DFT results

At the WC level, the point defect O_F (site 3 of 3) in orthorhombic BaSn2F5I (space group Pmma, No. 51) (on 1 of 20 sublattice sites) (remark: doubtful: it includes the strain energy of another functional's geometry) shows a substitution energy of 3.3 eV.
According to PBEsol, Au substituting for Zn (site 3 of 6) in Zn6SeTe5 (space group Cm) (1 in 18) has a substitution energy of 1.5 eV.
At the SG4 level, the point defect Re_W (site 1 of 3) in monoclinic Ta3W3Mo (space group Cm, No. 8) (on 1 of 12 sublattice sites) (remark: doubtful: it includes the strain energy of another functional's geometry) shows a substitution energy of -0.3 eV.
At the r2SCAN+rVV10 level, the point defect Ga_Pt in tetragonal PtPd2Ni9 (space group P4/mmm, No. 123) (on 1 of 4 sublattice sites) (remark: doubtful: it includes the strain energy of another functional's geometry) shows a substitution energy of -0.7 eV.
According to r²SCAN, the point defect Sn_Al in hexagonal Zr5AlSb3 (space group P63/mcm, No. 193) (on 1 of 4 sublattice sites) has a substitution energy of 0.3 eV.
According to HSE06, B substituting for C (site 1 of 3) in TiHfCN (space group P4mm) (1 in 12) has a substitution energy of 1.2 eV.
At the HSE06 level, the point defect Cr_Ge in tetragonal tungsten digermanide (space group I4/mmm, No. 139) (on 1 of 18 sublattice sites) shows a substitution energy of 1.1 eV.
At the PET-OMAD-S (machine-learned potential) level, the point defect Lu_Sc (site 1 of 3) in monoclinic Sc3Zr (space group C2/m, No. 12) (on 1 of 24 sublattice sites) shows a substitution energy of 0.2 eV.